Calculated properties

Task: estimate the result of a mean-field microkinetic model on RPBE//rev-vdW-DF2 (worse than guessing on published processes) for the Cp2WH2 + H2O2 thermal ALD process for W on W(110) (doses: 10 Pa for 2 s then 100 Pa for 10 s, with 5 s purges) (remark: this model missed its lab check; the precursor already loosens a ligand as it lands; the model has no sink for the precursor's carbon, so any that stays limits growth; saturation is unsure, as dense layers rebuild the surface; self-limited growth, with solid W17O47 favoured; not yet steady).
Answer: net growth per cycle (GPC) of W at 200 °C 0.56 atoms/nm²